Calculated properties

compound, symmetry, method, remark, result
AlGaSb2O8, No. 3, r²SCAN, doubtful, hole conductivity effective mass (directional harmonic mean) 4.082 m₀
Mg2LaYPd2Si4, No. 21, PBEsol, -, E_form -0.8 eV atom⁻¹